{"compound": "Os3Ti2LiSi3(011) slab", "space_group": "Amm2, no. 38", "method": "PET-MAD", "MLIP molecular adsorption energy of N2 (MLIP-relaxed structures) [eV]": -1.38}